DFT results

bilayer of α-In2Se3-type Ga2Se3 (fourfold side down) in AbBcA AcCbA stacking, sites lettered from the bottom, anions in capitals by HSE06-D3(BJ) on r2SCAN+rVV10 geometries (remark: not checked against measurements) => potential step ΔV (upper minus lower vacuum) -2624.3 mV
monoclinic Nb2PdS6 [No. 12], r2SCAN structure, axes b < c < a by PBEsol (remark: without dispersion, so weakly bound layers or chains may lie too far apart; it has a gap, or nearly one, in some functional, so may be no metal) => resistivity scaling figure of merit ρλ (constant-λ approximation, from orientation-averaged σ) 54.8 ×10⁻¹⁶ Ω m²
wurtzite-type Al0.67Sc0.33N(0001) capacitor with Ti-terminated TiN(111) electrodes at zero bias, 8 cation planes thick, ordered alloy with zigzag chains of the rarer cation, rock-salt TiN strained to fit the film, abrupt single-domain model, with 1 N added for each outermost cation at its top interface, polarized toward the top interface, planes counted from the interface that the polarization points away from by r2SCAN+rVV10 (remark: not checked against measurements; the electrode is strained by up to 5.6%) => average cation charge from Bader analysis in cation layer 7 2.23 e, average cation charge from Bader analysis in cation layer 8 2.24 e
hydroxylated α-Al2O3(0001) slab bearing 15.3 bridging OH per square nanometer of surface, band of the O-H stretch of weakly hydrogen-bonded OH bonded to two Al (mixed with the O-H stretch of hydrogen-bonded OH bonded to two Al; one mode per cell) at the reacting site before the step O-H* + O-MoF5* → (O)2MoF4* + HF (earlier: MoF6 binds at O-H and loses F as HF), 1.4 nm² cell by rev-vdW-DF2 (remark: such values missed their lab check in r2SCAN+rVV10) => band position (harmonic approximation) 3660 cm^-1
isolated neutral P–K atom pair, lowest electronic state found, relative to the separate atoms by scalar-relativistic MP2 (remark: not checked against measurements) => E_int at R = 0.25 Å 3674.3 eV, E_int at R = 0.3 Å 2524.9 eV, E_int at R = 0.35 Å 1797.5 eV, E_int at R = 0.4 Å 1272.4 eV, E_int at R = 0.45 Å 924.5 eV, E_int at R = 0.5 Å 691.6 eV
gaseous W(CO)4(NH3), name: amminetetracarbonyltungsten by ωB97M-V//ωB97X-D3(BJ) => energy of the optimised cation relative to the vertically ionised molecule -0.25 eV, anion relaxation energy (E_relaxed − E_neutral geometry) -0.21 eV
gas-phase dissociative ionization e⁻ + PhCOOH → Ph + HOCO⁺ + 2 e⁻, parent molecule: benzoic acid by r2SCAN-D4//ωB97X-D3(BJ) => thermochemical threshold at 0 K 12.47 eV
gaseous La(OH), name: hydroxolanthanum by ωB97M-V//ωB97X-D3(BJ) => lowest-energy spin multiplicity 1
monoclinic HfZrO4 [No. 7], hafnium vacancy (VHf), polar orthorhombic phase, Hf and Zr in alternate (001) planes, charge -1, spin 1/2, about C1 symmetry, nucleus: Zr with 7 O at 2.04 to 2.29 Å, 5.12 Å from the atom with the most spin by DD-PBE0 on HSE06 geometries (remark: the state is in doubt; the isotropic part lacks core polarization) => axial hyperfine parameter b of ⁹¹Zr (defined by A∥ = a + 2b) -0.09 MHz
an O vacancy near the interface of Al2O3 on cation-terminated In0.5Ga0.5As(001), 0.8 Å into the amorphous Al2O3 from interface 2, the lower cation-terminated (001) face of In0.5Ga0.5As against Al2O3, at a site bonded to 1 Al + 1 Ga + 1 In by r2SCAN (remark: one site in one model; one charge is only metastable; includes a wider rearrangement of the stack; a lower structure may be missing; the same calculation in HSE06 missed its lab check) => trap energy ET − EV for the +2/0 transition, with respect to the In0.5Ga0.5As valence band -0.20 eV
wurtzite GaN [No. 186], hydrogen-iron pair (H_i–Fe_Ga), charge +1, spin 5/2, about C3v symmetry, nucleus: Fe with 4 N at 1.91 to 2.21 Å, 1 H at 2.04 Å and 3 Ga at 2.65 Å, part of the defect and with the most spin by DD-PBE0 on HSE06 geometries => atomic spin population (Voronoi partitioning) 3.916 electrons
amorphous InGaZnO4 of low density (5.53 g/cm³), In atom (bonded to 6 O; 3.83 Å from the defect) at interstitial H (charge -1; as a hydroxyl; nearest metals In at 2.5 Å, Ga at 2.6 Å, In at 2.8 Å, In at 2.8 Å and Zn at 2.9 Å) by HSE06 on r2SCAN geometries (remark: such values missed their lab check, which had only other elements; a learned potential made the glass; it may ionize in a larger cell; metals trap two of the electrons, and in HSE06 such forms are almost never as stable as charge +1) => C_Q (e²qQ/h) of ¹¹⁵In -191 MHz
gas-phase dissociative ionization e⁻ + Hf(EtCp)(NMe2)2 → Hf(NMe2)2⁺ + EtCp + 2 e⁻ by B2GP-PLYP-D3(BJ)//ωB97X-D3(BJ) (remark: not checked against measurements) => thermochemical threshold at 0 K 10.05 eV
H-terminated 4H-SiC(0001) with bilayer steps, reaction SiCl2(g) + H* → SiHCl2* (insertion in a surface bond) at a surface C atom at a step's edge, 2.62 nm² cell by HSE06-D3(BJ)//r2SCAN+rVV10 (remark: not checked against measurements) => E_ads of the unreacted molecule (negative = bound) -0.64 eV, reaction energy from separated reactants to product -1.53 eV
reaction AlH(Cp)* → Al(Cp)* + H* on Al/Co-terminated CoAl(110) by r2SCAN+rVV10//rev-vdW-DF2 (remark: the same calculation in rev-vdW-DF2 missed its lab check; the slab's lower magnetic state isn't used) => reaction barrier measured from the adsorbed reactant 0.02 eV
P42/nmc-phase ZrO2 whose cation sites are 12.5% La and whose O sites are 3.12% vacant, the vacancies compensating the dopant, clamped to the polar phase's (001) plane at +2% biaxial strain, in its own lowest orientation, one quasi-random Zr28La4O62 cell by r2SCAN+rVV10 (remark: not checked against measurements; the tetragonal cell is distorted, and is tetragonal only on average) => pseudocubic lattice parameter, shortest axis 5.104 Å, intermediate pseudocubic lattice parameter 5.243 Å, longest pseudocubic lattice parameter 5.380 Å
defect complex of Hf_Ga and H near the interface of amorphous Al2O3 on amorphous InGaZnO4, 3.8 Å into the amorphous InGaZnO4 from interface 1 by HSE06 (remark: one site in one model) => net magnetic moment (spin only) in charge state 0 0.00 μB
H_i near the a-HfO2/a-InGa3Zn2O8 interface, 4.9 Å into the amorphous InGa3Zn2O8 from interface 1, bonded to 1 O at charge +1, bonded to 1 Ga + 1 Zn at charge -1 by HSE06 (remark: one site in one model; one charge is only metastable; the glass itself may hold the carrier; its depth differs with its charge; this method missed its lab check; includes rebonding) => mass-weighted structural difference between the equilibrium geometries in charge states +1 and -1 16.1 amu^½ Å
ruthenium on the Al sublattice at the Σ3 (111)[1-10] symmetric tilt grain boundary in RuAl with the CsCl structure, 1.62 solute atoms per nm² by r2SCAN => shortest Ru-Ru contact 2.64 Å, minimum Ru-Al distance 3.13 Å, net atomic charge of the Ru solute from Bader analysis -0.04 e, extra boundary-normal displacement of the grains compared with the clean boundary (positive = expansion) 0.06 Å
CH2CHCH2 adsorbate on the Co/Si-terminated CoSi(100) slab with a pre-existing Si adlayer of 12.8 atoms nm⁻², 1.17 nm² cell by rev-vdW-DF2 (remark: the surface itself rearranges) => shortest adsorbate-to-substrate C–Si bond distance 1.91 Å, d(C–H) in the adsorbate 1.10 Å, longest intra-adsorbate C-C bond length 1.56 Å
quartz (SiO2) [No. 154], arsenic-for-oxygen substitution (AsO), in its lowest form at each charge by DD-r2SCAN (remark: the spin is unsure; not checked against measurements) => relaxation volume in charge state +1 with the Fermi level at the valence band maximum 20.6 Å^3, relaxation volume (charge state +1, electron reservoir at the CBM) 41.3 Å^3, dE_f/dε_∥ ((001) biaxial strain, tension positive, charge state +1, EF = E_VBM) -69 meV/%, strain derivative of the defect formation energy for uniaxial stress along [100] (tensile strain positive), charge state +1, EF at the VBM, minimum over defect orientations -110 meV/%, maximum strain derivative of the defect formation energy over orientations, uniaxial tension along [100], charge state +1, Fermi level at the VBM 23 meV/%
wurtzite AlN doped with Ca on 18.8% of cation sites and charge-compensated by vacancies on 6.25% of the N sites, stress-free, one quasi-random Al39Ca9N45 cell by LDA (remark: the same calculation in r2SCAN+rVV10 missed its lab check) => kt2 (electromechanical coupling) 5.4 %
gaseous nacnac, name: the neutral radical of the N,N'-dimethyl-2,4-pentanediiminato ligand by binary-encounter-Bethe (BEB) theory on Hartree-Fock orbitals with an ωB97M-V threshold => maximum total electron-impact ionization cross section 20.4 Å²
C11b MoSi2, rhenium-for-molybdenum substitution (ReMo) by r2SCAN (remark: not checked against measurements) => relaxation volume ΔV_rel -1.6 Å^3, formation energy sensitivity to equibiaxial tensile strain in the (001) plane, ∂E_form/∂ε 2 meV/%, ∂E_form/∂ε for [100] uniaxial loading with free lateral relaxation, tensile strain positive 1 meV/%
o-Hf0.5Zr0.5O2 (Pca2₁, polar), (001) film at +2% biaxial strain, one quasi-random Hf16Zr16O64 cell, uniform polarization reversal with oxygen crossing the cation planes, through Pbcm by HSE06 on r2SCAN+rVV10 geometries (remark: not checked against measurements) => ferroelectric switching barrier 193.9 meV per formula unit
an isolated pair of neutral Zn and Ga atoms, lowest electronic state found, spin-unrestricted by scalar-relativistic ωB97M-V (remark: unlike r2SCAN's) => difference between the numbers of majority- and minority-spin electrons at 0.4 Å 1, difference between the numbers of majority- and minority-spin electrons at 1.4 Å 1
amorphous Si3N4 with surface densities of 4.3 NH2 and 4.3 NH per nm², (cyclopentadienyl)trimethoxohafnium adsorbed, 1.16 nm² cell, gas at 10 Pa by transition-state theory on rev-vdW-DF2//r2SCAN+rVV10 (remark: not checked against measurements; one patch of a glass that a learned potential made; the slab has a lower form) => log10 θeq of the intact molecule at 250 °C, neglecting reactions -9.9
isolated neutral Ni–Ta atom pair, lowest electronic state found, head-on collision, by centre-of-mass energy by scalar-relativistic CCSD(T) (remark: not checked against measurements; lacks spin-orbit coupling, which matters here) => r_min(E = 1 eV) 1.687 Å, r_min(E = 3 eV) 1.615 Å, r_min(E = 10 eV) 1.456 Å
the gas-phase dissociative ionization e⁻ + SiH3Ph → SiH2Ph⁺ + H + 2 e⁻ by PBE0-D3(BJ)//ωB97X-D3(BJ) (remark: not checked against measurements) => thermochemical threshold at 0 K 10.45 eV
H⁻ + SnI2⁺ (rearranged) ion-pair channel of gas-phase SnHI2 under electron impact by PBE0-D3(BJ)//ωB97X-D3(BJ) (remark: not checked against measurements) => thermochemical threshold at 0 K 9.24 eV
bare W(110) versus amorphous SiO2 with 4.1 OH per nm², initial uptake of tetraisopropoxohafnium after the inhibitor acetic acid (100 Pa; a layer with a one-molecule gap in each cell wherever it stays), precursor at 10 Pa by transition-state theory on rev-vdW-DF2//r2SCAN+rVV10 (no better than guessing on published processes) (remark: this method missed its lab check on sticking probabilities; first steps on ideal surfaces, not a film's selectivity; one patch of a glass that a learned potential made; the slab has a lower form; this approach missed its lab check on selectivity; uptake on SiO2 is rough; uptake on W(110) is rough) => log10 of the relative uptake rate on W(110) versus SiO2 at 150 °C -32.7
H-terminated GaN(0001), reaction H* + H* → H2(g) (recombinative desorption) at two neighbouring top atoms (B-H and Ga-H), H on three top atoms in four, 1.05 nm² cell by r2SCAN+rVV10 (remark: not checked against measurements) => ΔE to the non-interacting products (reaction energy) 1.83 eV, pre-desorption reaction energy (to adsorbed products) 1.72 eV, desorption energy of the gas-phase product 0.11 eV